Calculated properties

[transition-state theory on rev-vdW-DF2//r2SCAN+rVV10] amorphous WO3 with 4.1 OH per nm² (a model of tungsten's native oxide), carrying the product of O-H* + Mo(MeCp)(CO)2(NO) → O-Mo(CO)2(NO)* + MeCpH, H2 adsorbed, 1.46 nm² cell (remark: not checked against measurements; includes a rearrangement of the surface; one patch of a glass that a learned potential made; the precursor's own reaction is doubtful): 150 °C rate constant for desorption as the intact molecule, as log10(k/s⁻¹) = 11.7, 250 °C rate constant for desorption as the intact molecule, as log10(k/s⁻¹) = 12.3, 350 °C rate constant for desorption as the intact molecule, as log10(k/s⁻¹) = 12.8, 450 °C rate constant for desorption as the intact molecule, as log10(k/s⁻¹) = 13.1
[transition-state theory on optB88-vdW//r2SCAN+rVV10] bare W(110) surface, SiH2I2 adsorbed on a full inhibitor layer of butanethiol (bound by BuSH → C4H9S* + ½ H2; 6.1 per nm²), less one molecule per cell,, slab cell with a surface area of 1.48 nm² (remark: not checked against measurements; the reference layer relaxed to a lower form; with estimated vibrations): 250 °C rate constant for desorption as the intact molecule, as log10(k/s⁻¹) = 12.9
[transition-state theory on optB88-vdW//r2SCAN+rVV10] bare Cu(111) surface, bis(ethylcyclopentadienyl)ruthenium adsorbed on a full inhibitor layer of isopropanol (bound by iPrOH → C3H7O* + ½ H2; 3.4 per nm²), slab cell with a surface area of 1.48 nm² (remark: not checked against measurements; with estimated vibrations): 150 °C rate constant for desorption as the intact molecule, as log10(k/s⁻¹) = 10.2, 250 °C rate constant for desorption as the intact molecule, as log10(k/s⁻¹) = 11.7, 350 °C rate constant for desorption as the intact molecule, as log10(k/s⁻¹) = 12.7
[transition-state theory on rev-vdW-DF2//r2SCAN+rVV10] amorphous Al2O3 with 7.2 OH per nm², carrying the product of O-H* + MoO2Br2 → O-MoO2Br* + HBr, H2 adsorbed, 1.11 nm² cell (remark: not checked against measurements; one patch of a glass that a learned potential made; the slab has a lower form): 350 °C rate constant for desorption as the intact molecule, as log10(k/s⁻¹) = 13.1, 450 °C rate constant for desorption as the intact molecule, as log10(k/s⁻¹) = 13.1
[transition-state theory on rev-vdW-DF2//r2SCAN+rVV10] bare Co(0001), dicarbonyl(cyclopentadienyl)cobalt adsorbed on a full inhibitor layer of acetylacetone (enol) (bound by Hacac → C5H7O2* + ½ H2; 2.7 per nm²), 1.47 nm² cell (remark: not checked against measurements; with estimated vibrations): 150 °C rate constant for desorption as the intact molecule, as log10(k/s⁻¹) = 12.9
[transition-state theory on ωB97M-V//r2SCAN+rVV10] amorphous HfO₂ surface bearing 6.7 OH groups per nm², tetrakis(dimethylamido)hafnium adsorbed on a full inhibitor layer of isopropanol (bound by iPrOH + OH* → C3H7O* + H2O; 5.0 per nm²), less one molecule per cell,, slab cell with a surface area of 1.19 nm² (remark: not checked against measurements; one patch of a glass that a learned potential made; with estimated vibrations): 150 °C rate constant for desorption as the intact molecule, as log10(k/s⁻¹) = 10.8, 250 °C rate constant for desorption as the intact molecule, as log10(k/s⁻¹) = 12.4
[transition-state theory on HSE06-D3(BJ)//r2SCAN+rVV10] amorphous SiO₂ surface bearing 4.1 OH groups per nm², MoO2Cl2 adsorbed on a full inhibitor layer of phenol (bound by phenol + OH* → C6H5O* + H2O; 4.1 per nm²), less one molecule per cell,, slab cell with a surface area of 1.45 nm² (remark: not checked against measurements; one patch of a glass that a learned potential made; the slab has a lower form; with estimated vibrations): 250 °C rate constant for desorption as the intact molecule, as log10(k/s⁻¹) = 11.4, 400 °C rate constant for desorption as the intact molecule, as log10(k/s⁻¹) = 12.5
[transition-state theory on r2SCAN+rVV10] bare Rh(111) surface, MoO2Cl2 adsorbed on a full inhibitor layer of butanethiol (bound by BuSH → C4H9S* + ½ H2; 7.0 per nm²), slab cell with a surface area of 0.99 nm² (remark: not checked against measurements; r2SCAN+rVV10's magnetism here may be an artefact; with estimated vibrations): 250 °C rate constant for desorption as the intact molecule, as log10(k/s⁻¹) = 12.6